Computed values

Formula, Symmetry, Case, Functional, ε_zz (z normal to the (112̄0) plane) [%]
CdZn₂S₃, P3m1, under biaxial strain of +0.8% in the (112̄0) plane, PBEsol, -0.688
CdZn4S3Te2, R3m, -0.75% biaxial strain in the (11-20) plane, HSE06, 0.644